First-principles data

Within r²SCAN, Ti3Zn (I4/mmm) is found to have a formation energy per atom of -0.11 eV per atom.
Hf2MoSn (P4/mmm) was studied in r²SCAN, where its spectral reflectance R(λ) at 450 nm equals 52 %, its spectral reflectance R(λ) at 550 nm equals 51 %, its spectral reflectance R(λ) at 633 nm equals 52 % and its spectral reflectance R(λ) at 650 nm equals 53 %.
Ba5Al (P4/mmm) was studied in r²SCAN, where its maximum spin moment within an atomic sphere equals 0.22 μ_B.
Rb3NaMn2Cl8 (P-3m1) was studied in r2SCAN+U+rVV10, where its mn* parallel to the (001) plane equals 0.60 mₑ and its electron effective mass along c equals 0.57 mₑ.
Sc2NiP2 (P63/mmc) was studied in r²SCAN, where its spectral reflectance R(λ) at 450 nm equals 38 %, its spectral reflectance R(λ) at 550 nm equals 43 %, its spectral reflectance R(λ) at 633 nm equals 42 % and its spectral reflectance R(λ) at 650 nm equals 42 %.
Within HSE, CePtSn (Pnma) is found to have a theoretical bandgap energy of 0.00 eV.
Within r²SCAN, VRh5Pt6 (Immm) is found to have a formation energy per atom of -0.20 eV per atom.
Within r2SCAN+rVV10, Ba6RhS2Cl3 (C2/m) is found to have a magnetic moment of 0.07 μ_B/atom.
Within r²SCAN, Ni2SbAs3 (Pm) is found to have an average volume per atom of 17.4 Å^3/atom.
Within r²SCAN, Hf2NbBi (P4/mmm) is found to have an interband contribution to ε2 at 0.5 eV of 20, an interband contribution to ε2 at 0.75 eV of 30, an interband contribution to ε2 at 1 eV of 30, an interband contribution to ε2 at 1.25 eV of 27, an interband contribution to ε2 at 1.5 eV of 27 and an interband contribution to ε2 at 2 eV of 22.
Ni4Ir2In2C (P4/mmm) was studied in r²SCAN, where its N(EF) with SOC equals 0.39 per eV per atom.
Ba4PtGa4 (P42/nmc) was studied in r²SCAN, where its interband contribution to ε2 at 0.5 eV equals 32, its interband contribution to ε2 at 0.75 eV equals 19, its interband contribution to ε2 at 1 eV equals 28, its interband contribution to ε2 at 1.25 eV equals 23, its interband contribution to ε2 at 1.5 eV equals 22 and its interband contribution to ε2 at 2 eV equals 20.
Within r²SCAN, Pd6SnAs (P4/mmm) is found to have an unscreened free-carrier plasma energy ħω_p of 3.22 eV, a minimum unscreened plasma energy over polarizations of 2.99 eV, an energy of the lowest plasmon mode of 14.04 eV, a plasmonic figure of merit −ε′/ε″ at 633 nm of 0.15, a percentage of solar radiation absorbed by an opaque slab of 37 % and a daylight transmittance of a 10 nm film of 14 %.
Within HSE, KSr2SbCl8 (P2/m) is found to have a theoretical minimum direct band gap of 3.92 eV, a theoretical band gap in the presence of spin-orbit coupling of 3.79 eV and a theoretical SOC-corrected minimum direct gap of 3.79 eV.
Within r²SCAN, Rh4SnSi3 (Pm) is found to have a Rh 4d orbital occupancy per atom of 8.4, a mean energy of the filled rhodium 4d states measured from the Fermi level of -2.95 eV, a Sn 5s orbital occupancy per atom of 1.3, a mean energy of the filled tin 5s states measured from the Fermi level of -7.91 eV, a Sn 5p orbital occupancy per atom of 2.5 and a mean energy of the filled tin 5p states measured from the Fermi level of -3.84 eV.
FeNi12Si3 (P4/mmm) was studied in r²SCAN, where its formation energy per atom equals -0.35 eV per atom.